Computed values

## TaNbPdS6 (Cm)
r2SCAN+rVV10 results
electronic DOS in a window of about ±0.2 eV centered on the Fermi energy: 0.121 states/eV per atom

## Fe2AgSe2 (I4/mmm)
revTPSS results
electronic DOS in a window of about ±0.2 eV centered on the Fermi energy: 0.727 states/eV per atom
DOS spin polarization near EF: 9.22 %
largest local spin magnetic moment μ_spin: 2.154 μB